First-principles data

gas-phase reaction Bi(iBu)3 → Bi(iBu)2 + iBu; ωB97M-V//PBE0-D3(BJ) (remark: not checked against measurements); bond dissociation enthalpy at 298 K: 203.8 kJ/mol; Gibbs energy of reaction at 298 K and 1 bar: 143 kJ/mol; Gibbs energy of reaction at 500 K and 1 bar: 99 kJ/mol; Gibbs energy of reaction at 700 K and 1 bar: 55 kJ/mol
gas-phase reaction P(SiH3)Cl2 → PCl2 + SiH3; PBE0-D3(BJ); bond dissociation enthalpy at 298 K: 244.7 kJ/mol; reaction entropy at 298 K and 1 bar: 159 J/(mol K)
the gas-phase reaction MgCp(tBu) → MgCp + tBu; ωB97M-V//PBE0-D3(BJ) (remark: not checked against measurements); bond dissociation enthalpy at 298 K: 215.3 kJ/mol; Gibbs energy of reaction at 298 K and 1 bar: 166 kJ/mol; Gibbs energy of reaction at 500 K and 1 bar: 131 kJ/mol; Gibbs energy of reaction at 700 K and 1 bar: 96 kJ/mol
gas-phase reaction As(SMe)3 → As(SMe)2 + SMe; ωB97M(2)//PBE0-D3(BJ) (remark: not checked against measurements); bond dissociation enthalpy at 298 K: 242.5 kJ/mol
gas-phase reaction Bi(SiH3)3 → Bi(SiH3)2 + SiH3; ωB97M-V//PBE0-D3(BJ) (remark: not checked against measurements); bond dissociation enthalpy at 298 K: 223.4 kJ/mol; Gibbs energy of reaction at 298 K and 1 bar: 176 kJ/mol; Gibbs energy of reaction at 500 K and 1 bar: 142 kJ/mol; Gibbs energy of reaction at 700 K and 1 bar: 109 kJ/mol
the gas-phase reaction Sn(iPr)Cl3 → SnCl3 + iPr; ωB97M(2)//PBE0-D3(BJ); bond dissociation enthalpy at 298 K: 272.2 kJ/mol
gas-phase reaction Al(NMe2)(OiPr)2 → Al(NMe2)(OiPr) + OiPr; PBE0-D3(BJ) (remark: not checked against measurements); bond dissociation enthalpy at 298 K: 457.4 kJ/mol; reaction entropy at 298 K and 1 bar: 194 J/(mol K)
the gas-phase reaction BCl2(OSiMe3) → BCl2 + OSiMe3; r²SCAN-D4//PBE0-D3(BJ) (remark: not checked against measurements); bond dissociation enthalpy at 298 K: 594.6 kJ/mol
gas-phase reaction SiCl4(SMe2) → SiCl4 + Me2S; r²SCAN-D4//PBE0-D3(BJ) (remark: not checked against measurements; a ligand is only loosely held); bond dissociation enthalpy at 298 K: 9.2 kJ/mol
gas-phase reaction InF3(OH2) → InF3 + H2O; ωB97M-V//PBE0-D3(BJ) (remark: this method missed its lab check); bond dissociation enthalpy at 298 K: 95.7 kJ/mol; Gibbs energy of reaction at 298 K and 1 bar: 60 kJ/mol; Gibbs energy of reaction at 500 K and 1 bar: 34 kJ/mol; Gibbs energy of reaction at 700 K and 1 bar: 10 kJ/mol
gas-phase reaction SiH3(NsBu2) → SiH3 + NsBu2; ωB97M-V//PBE0-D3(BJ) (remark: not checked against measurements); bond dissociation enthalpy at 298 K: 366.9 kJ/mol; Gibbs energy of reaction at 298 K and 1 bar: 316 kJ/mol; Gibbs energy of reaction at 500 K and 1 bar: 280 kJ/mol; Gibbs energy of reaction at 700 K and 1 bar: 245 kJ/mol
gas-phase reaction TiCl3(NC4H8) → TiCl3 + NC4H8, NC4H8: pyrrolidino; CCSD(T)//PBE0-D3(BJ) (remark: not checked against measurements); bond dissociation enthalpy at 298 K: 321.1 kJ/mol
the gas-phase reaction BCl2(NEtMe) → BCl2 + NEtMe; r²SCAN-D4//PBE0-D3(BJ) (remark: not checked against measurements); bond dissociation enthalpy at 298 K: 480.8 kJ/mol
gas-phase reaction ZrCl(OiPr)3 → ZrCl(OiPr)2 + OiPr; ωB97M(2)//PBE0-D3(BJ) (remark: not checked against measurements); bond dissociation enthalpy at 298 K: 488.1 kJ/mol
gas-phase reaction Pt(CO)3(PH3) → Pt(CO)2(PH3) + CO; r²SCAN-D4//PBE0-D3(BJ) (remark: not checked against measurements); bond dissociation enthalpy at 298 K: 83.4 kJ/mol
gas-phase reaction WF6(PH3) → WF6 + PH3; CCSD(T)//PBE0-D3(BJ) (remark: a ligand is only loosely held); bond dissociation enthalpy at 298 K: 0.7 kJ/mol
gas-phase reaction MnCl2 → MnCl + Cl; PBE0-D3(BJ); bond dissociation enthalpy at 298 K: 436.4 kJ/mol; reaction entropy at 298 K and 1 bar: 127 J/(mol K)
gas-phase reaction SeF2 → SeF + F; ωB97M-V//PBE0-D3(BJ); bond dissociation enthalpy at 298 K: 347.5 kJ/mol; Gibbs energy of reaction at 298 K and 1 bar: 311 kJ/mol; Gibbs energy of reaction at 500 K and 1 bar: 286 kJ/mol; Gibbs energy of reaction at 700 K and 1 bar: 261 kJ/mol
gas-phase reaction TiCl3(OCH2CF3) → TiCl3 + OCH2CF3; r²SCAN-D4//PBE0-D3(BJ) (remark: not checked against measurements); bond dissociation enthalpy at 298 K: 396.9 kJ/mol
the gas-phase reaction TaCl3(OH)2 → TaCl3(OH) + OH; r²SCAN-D4//PBE0-D3(BJ) (remark: not checked against measurements); bond dissociation enthalpy at 298 K: 437.9 kJ/mol
gas-phase reaction AlMe2(SiH3) → AlMe2 + SiH3; ωB97M-V//PBE0-D3(BJ) (remark: not checked against measurements); bond dissociation enthalpy at 298 K: 300.8 kJ/mol; Gibbs energy of reaction at 298 K and 1 bar: 262 kJ/mol; Gibbs energy of reaction at 500 K and 1 bar: 234 kJ/mol; Gibbs energy of reaction at 700 K and 1 bar: 207 kJ/mol
gas-phase reaction Al(mmp)3 → Al(mmp)2 + mmp, mmp: 1-methoxy-2-methyl-2-propoxo; ωB97M(2)//PBE0-D3(BJ) (remark: not checked against measurements); bond dissociation enthalpy at 298 K: 523.1 kJ/mol
gas-phase reaction SiCl3(OiPr) → SiCl2(OiPr) + Cl; ωB97M-V//PBE0-D3(BJ); bond dissociation enthalpy at 298 K: 477.8 kJ/mol; Gibbs energy of reaction at 298 K and 1 bar: 433 kJ/mol; Gibbs energy of reaction at 500 K and 1 bar: 403 kJ/mol; Gibbs energy of reaction at 700 K and 1 bar: 372 kJ/mol
the gas-phase reaction GaCl2(NHEt) → GaCl2 + NHEt; ωB97M(2)//PBE0-D3(BJ) (remark: not checked against measurements); bond dissociation enthalpy at 298 K: 344.0 kJ/mol
gas-phase reaction GeH3(OtBu) → GeH2(OtBu) + H; r²SCAN-D4//PBE0-D3(BJ); bond dissociation enthalpy at 298 K: 330.9 kJ/mol
gas-phase reaction HfF4(NHMe2) → HfF4 + HNMe2; ωB97M-V//PBE0-D3(BJ) (remark: not checked against measurements); bond dissociation enthalpy at 298 K: 116.6 kJ/mol; Gibbs energy of reaction at 298 K and 1 bar: 71 kJ/mol; Gibbs energy of reaction at 500 K and 1 bar: 38 kJ/mol; Gibbs energy of reaction at 700 K and 1 bar: 6 kJ/mol
gas-phase reaction ZrCl3I → ZrCl2I + Cl; ωB97M(2)//PBE0-D3(BJ) (remark: not checked against measurements); bond dissociation enthalpy at 298 K: 472.4 kJ/mol
gas-phase reaction PCl2(OiPr) → PCl2 + OiPr; ωB97M-V//PBE0-D3(BJ) (remark: not checked against measurements); bond dissociation enthalpy at 298 K: 376.4 kJ/mol; Gibbs energy of reaction at 298 K and 1 bar: 319 kJ/mol; Gibbs energy of reaction at 500 K and 1 bar: 279 kJ/mol; Gibbs energy of reaction at 700 K and 1 bar: 239 kJ/mol
gas-phase reaction AlPhCl2 → AlCl2 + Ph; r²SCAN-D4//PBE0-D3(BJ) (remark: not checked against measurements); bond dissociation enthalpy at 298 K: 361.8 kJ/mol
the gas-phase reaction Si(GeH3)(OMe)3 → Si(OMe)3 + GeH3; ωB97M-V//PBE0-D3(BJ); bond dissociation enthalpy at 298 K: 323.3 kJ/mol; Gibbs energy of reaction at 298 K and 1 bar: 276 kJ/mol; Gibbs energy of reaction at 500 K and 1 bar: 242 kJ/mol; Gibbs energy of reaction at 700 K and 1 bar: 209 kJ/mol
gas-phase reaction BMe2(SiH3) → BMe2 + SiH3; ωB97M-V//PBE0-D3(BJ) (remark: not checked against measurements); bond dissociation enthalpy at 298 K: 357.6 kJ/mol; Gibbs energy of reaction at 298 K and 1 bar: 312 kJ/mol; Gibbs energy of reaction at 500 K and 1 bar: 280 kJ/mol; Gibbs energy of reaction at 700 K and 1 bar: 249 kJ/mol
gas-phase reaction SiEtF3 → SiF3 + Et; PBE0-D3(BJ); bond dissociation enthalpy at 298 K: 391.8 kJ/mol; reaction entropy at 298 K and 1 bar: 185 J/(mol K)